Calculated properties

[DFT-HSE06] ZrHf3Se8 [R-3m, no. 166]: calculated band gap = 1.0 eV